DFT results

According to r2SCAN meta-GGA, Gd2Fe3Si5 (P4/mnc) has an electrons per atom (filled shells, Si 3p) of 2.8 and a band centre from the Fermi level (filled shells, Si 3p) of -3.93 eV.